{"formula": "ScGa2AlO6", "sg": "C2/c", "case": "(001) surface, 10.3 Å film", "xc": "BEEF-vdW", "calculated direct band gap [eV]": 2.736}
{"formula": "orthorhombic O3SeSr", "sg": "Pnma, #62", "case": "S-on-Se substitution (S_Se), 1/8 substitution", "xc": "PBEsol", "substitutional energy [eV]": -1.5}
{"formula": "trigonal CuHfZn", "sg": "P31m, #157", "case": "Mg-on-Zn substitution (Mg_Zn), 1/9 substitution", "xc": "r2SCAN+D3(BJ)-ATM", "density of electronic states g(E) within roughly 0.4 eV on either side of the Fermi level [states/eV per atom]": 0.565}
{"formula": "Cd4SSe2Te", "sg": "Amm2", "case": "neutral Te-on-S antisite, 32-atom cell, from the pure elements", "xc": "LDA", "remark": "doubtful: it includes the strain energy of another functional's geometry", "formation energy [eV]": 0.2}
{"formula": "Fe3C-type Pt3Si", "case": "Cu-on-Pt substitution (Cu_Pt) (site 2 of 2), 1/24 substitution", "xc": "HSE06", "density of electronic states g(E) within roughly 0.4 eV on either side of the Fermi level [states/eV per atom]": 0.224}
{"formula": "monoclinic Pt3S5Se", "sg": "Cm, #8", "case": "sheet, thickness 1 layer", "xc": "HSE06+D3", "remark": "doubtful", "electron effective mass m* [m₀]": 0.37}
{"formula": "rhombohedral Co3Ni3W2(10-10) surface", "sg": "R32, #155", "case": "7.7 Å thin film", "xc": "WC", "magnetization M [Bohr magnetons per atom]": 0.2}
{"formula": "monoclinic Al2GaP2Sb(010) surface", "sg": "Cm, #8", "case": "4.0 Å thin film", "xc": "r2SCAN", "calculated band gap E_g [eV]": 2.2}